Computed values

Compound & Symmetry & Case & Theory & Result \\
\hline
NiAg4Sn & C2/m & - & GGA-PBEsol & Θ$_D$ (elastic) 198.4 K \\
trigonal BaFeZnF$_6$ & P312 & - & rMS-RPBEl & maximum atom-resolved spin moment 3.715 μ_B \\
trigonal NaLiCdO$_2$ & P3m1 & biaxially strained by -3% in the (11$\bar{2}$0) plane & r²SCAN & strain along the (11$\bar{2}$0) plane normal 2.390 % \\
monoclinic Cd$_4$Zn$_2$SeS$_3$Te$_2$ & C2 & - & HSE & V/N 27.0 A^3/atom \\